Computed values

* AgZnCo$_4$Zr$_4$ (space group C2/m): PET-OMat-S (machine-learned potential) G$_{VRH}$ 32.66 GPa, Young's modulus (Voigt–Reuss–Hill average) 90.70 GPa, frequency of the highest optical mode at Γ in the computed cell 257.1 cm^-1, energy of mixing ΔE$_{mix}$ (reference states: Zr$_2$Co$_2$Ag and Zr$_2$Co$_2$Zn, both in space group Immm) 2.153 meV/atom, Poisson's ratio ν$_H$ in the Hill approximation 0.388, longitudinal wave speed c$_L$ in a polycrystal 4.755 km s⁻¹
* MoV (space group Imma): MACE-MPA-0 (machine-learned potential) G$_{VRH}$ 81.62 GPa, Young's modulus (Voigt–Reuss–Hill average) 222.0 GPa, Poisson's ratio ν$_H$ in the Hill approximation 0.360, longitudinal wave speed c$_L$ in a polycrystal 6.696 km s⁻¹, polycrystalline transverse sound velocity 3.133 km s⁻¹, θ$_D$^el 429.0 K
* La$_2$Zn (space group P4/mmm): MACE-MPA-0 (machine-learned potential) G$_{VRH}$ 21.08 GPa, Young's modulus (Voigt–Reuss–Hill average) 52.94 GPa, elastic modulus C$_{11}$ 58.26 GPa, elastic modulus C$_{12}$ 23.36 GPa, elastic modulus C$_{13}$ 27.48 GPa, elastic modulus C$_{33}$ 52.18 GPa
* NiGeF$_6$ (space group R$\bar{3}$): MACE-MPA-0 (machine-learned potential) G$_{VRH}$ 39.04 GPa, Young's modulus (Voigt–Reuss–Hill average) 84.38 GPa, Poisson's ratio ν$_H$ in the Hill approximation 0.081, longitudinal wave speed c$_L$ in a polycrystal 4.493 km s⁻¹, polycrystalline transverse sound velocity 3.035 km s⁻¹, θ$_D$^el 430.5 K
* AuSrAs (space group P6$_3$/mmc): PBEsol G$_{VRH}$ 37.12 GPa, Young's modulus (Voigt–Reuss–Hill average) 93.40 GPa, elastic modulus C$_{11}$ 154.8 GPa, elastic modulus C$_{12}$ 64.70 GPa, elastic modulus C$_{13}$ 27.88 GPa, elastic modulus C$_{33}$ 77.98 GPa
* Ti$_6$BSb$_2$ (space group P$\bar{6}$2m): MACE-MPA-0 (machine-learned potential) G$_{VRH}$ 62.83 GPa, Young's modulus (Voigt–Reuss–Hill average) 164.5 GPa, elastic modulus C$_{11}$ 218.2 GPa, elastic modulus C$_{12}$ 114.7 GPa, elastic modulus C$_{13}$ 109.2 GPa, elastic modulus C$_{33}$ 195.7 GPa
* LaHf2Zn (space group P4/mmm): SevenNet-l3i5 (machine-learned potential) G$_{VRH}$ 20.95 GPa, Young's modulus (Voigt–Reuss–Hill average) 57.64 GPa, elastic modulus C$_{11}$ 91.59 GPa, elastic modulus C$_{12}$ 59.77 GPa, elastic modulus C$_{13}$ 74.28 GPa, elastic modulus C$_{33}$ 113.3 GPa
* Zn$_2$BaCs$_2$Se$_3$S (space group Cm): PBEsol G$_{VRH}$ 12.13 GPa, Young's modulus (Voigt–Reuss–Hill average) 29.71 GPa, Poisson's ratio ν$_H$ in the Hill approximation 0.225, longitudinal wave speed c$_L$ in a polycrystal 2.697 km s⁻¹, polycrystalline transverse sound velocity 1.607 km s⁻¹
* PdTaTi$_2$ (space group P4/mmm): MACE-MPA-0 (machine-learned potential) G$_{VRH}$ 45.27 GPa, Young's modulus (Voigt–Reuss–Hill average) 123.9 GPa, elastic modulus C$_{11}$ 191.4 GPa, elastic modulus C$_{12}$ 136.8 GPa, elastic modulus C$_{13}$ 135.3 GPa, elastic modulus C$_{33}$ 216.4 GPa
* ZnHf$_4$N$_2$S (space group P$\bar{6}$m2): MACE-MPA-0 (machine-learned potential) G$_{VRH}$ 74.72 GPa, Young's modulus (Voigt–Reuss–Hill average) 192.1 GPa, elastic modulus C$_{11}$ 246.3 GPa, elastic modulus C$_{12}$ 92.72 GPa, elastic modulus C$_{13}$ 109.8 GPa, elastic modulus C$_{33}$ 225.8 GPa
* GaInCuAuSe$_4$ (space group I$\bar{4}$): PBEsol G$_{VRH}$ 20.28 GPa, Young's modulus (Voigt–Reuss–Hill average) 55.14 GPa, elastic modulus C$_{11}$ 83.34 GPa, elastic modulus C$_{12}$ 58.02 GPa, elastic modulus C$_{13}$ 55.97 GPa, elastic modulus C$_{33}$ 80.90 GPa
* CuAlCo$_3$W (space group I4/mmm): PET-OMat-S (machine-learned potential) G$_{VRH}$ 82.40 GPa, Young's modulus (Voigt–Reuss–Hill average) 216.1 GPa, frequency of the highest optical mode at Γ in the computed cell 330.9 cm^-1, energy of mixing ΔE$_{mix}$ (reference states: WCo$_3$Al$_2$ and WCo$_3$Cu$_2$, both in space group P4/mmm) 1.204 meV/atom, Poisson's ratio ν$_H$ in the Hill approximation 0.311, longitudinal wave speed c$_L$ in a polycrystal 5.381 km s⁻¹